DFT results

hydroxylated monoclinic HfO2(-111), with 2.3 terminal OH and 2.3 bridging OH per nm², surface Hf atom (bonded to 6 O, and to Cl of the adsorbate; 1.6 Å below the adsorbate-free surface's top heavy atom; one of 2 alike) beside intact adsorbed TaCl5, coverage 0.76 per nm² by r2SCAN on r2SCAN+rVV10 geometries (remark: a bond of the surface opens) -> ground-state Bader charge of Hf 2.64 e, Bader charge of Hf with the core hole (hole charge included) 2.77 e
ordered Hf0.5Zr0.5O2 in Pc, Rh dopant on a Hf site, polar orthorhombic phase, Hf and Zr in alternate (001) planes, charge -1, atom: Hf with 7 O at 2.02 to 2.29 Å, 3.8 Å from the defect by r2SCAN -> ground-state Bader charge of Hf 2.65 e, Hf Bader charge variation ΔQ with respect to the perfect lattice -0.01 e
clean (0001) surface of β-Si3N4, Hf atom (bonded to 4 N, and to 3 N of the surface) of intact adsorbed Hf(NMe2)4, surface concentration Γ = 0.67 nm⁻² by r2SCAN on r2SCAN+rVV10 geometries (remark: the surface is metastable, as it has a lower form; partly dissociated, with a bond stretched by over 18%; less sure, as electrons probably drifted into a level that the hole pulls down) -> Bader charge of Hf with the core hole (hole charge included) 2.40 e, ΔN_Bader of the adsorbate (core-hole state minus ground state, overestimates charge transfer) 0.50
α-cristobalite SiO2(101) with 4.9 single silanols per nm², Hf atom (in C2H7HfO3Zn; bonded to 3 O, and to 2 O of the surface) of the adsorbed product of the step Hf-O-H* + ZnEt2 → Hf-O-ZnEt* + C2H6 (earlier: HfCl4 binds at O-H and loses Cl as HCl, then H2O replaces the grafted group's Cl with OH, releasing HCl (three times)), coverage 0.61 per nm² by r2SCAN on r2SCAN+rVV10 geometries (remark: the product may have lower forms) -> ground-state Bader charge of Hf 2.60 e, Bader charge of Hf with the core hole (hole charge included) 2.76 e, ΔN_Bader of the adsorbate (core-hole state minus ground state, overestimates charge transfer) 0.32
a-HfO2 with Ru(0001) top and bottom electrodes, Hf atom (bonded to 5 O at 2.02 to 2.11 Å and 1 Ru at 2.82 Å; 2.7 Å into the amorphous HfO2 from the electrode's outer plane) in a stack by r2SCAN (remark: one small model of the interface; the stack has a lower, rebuilt form) -> ground-state Bader charge of Hf 2.58 e, number of screening electrons drawn onto the core-hole atom in states within roughly 1 eV of the Fermi energy 0.30
metal-insulator-metal stack (amorphous HfO2, TaN(001) electrodes, O excess of 4.8 atoms/nm²), Hf atom (bonded to 6 O at 2.06 to 2.33 Å and 1 N at 2.23 Å; 2.4 Å into the amorphous HfO2 from the electrode's outer plane) in a stack by r2SCAN (remark: one small model of the interface; the stack has a lower, rebuilt form) -> ground-state Bader charge of Hf 2.67 e, number of screening electrons drawn onto the core-hole atom in states within roughly 1 eV of the Fermi energy 0.29
hafnon (HfSiO4), missing O atom, q = +2 by r2SCAN -> atoms-in-molecules (AIM) charge of one hafnium atom 2.3 Å from the defect's center 2.70 e, atoms-in-molecules (AIM) charge of one oxygen atom 2.3 Å from the defect's center -1.49 e, atoms-in-molecules (AIM) charge of one hafnium atom 2.4 Å from the defect's center 2.73 e, atoms-in-molecules (AIM) charge of one oxygen atom 2.4 Å from the defect's center -1.52 e, atoms-in-molecules (AIM) charge of one silicon atom 2.5 Å from the defect's center 3.16 e, 4-atom average of the O net atomic charge (Bader) at 2.7 Å from the defect center -1.48 e